DFT results

When interstitial O in amorphous InGaZnO4 (cooled at 270 K/ps) (at a site where it rests at charge 0 as a peroxide ion, with O bonded to In at 2.16 Å, In at 2.19 Å, Zn at 2.37 Å, and O bonded to Zn at 1.96 Å, Zn at 2.06 Å, Fermi level at the conduction band minimum, against ½O2) is calculated with DFT (r2SCAN) (remark: a learned potential made the glass; not checked against measurements, and a related check on crystals missed; a single hole may be bound too weakly; one site in one model; a lower form of another sort isn't counted), the energy of formation for charge state -1 is -0.02 eV.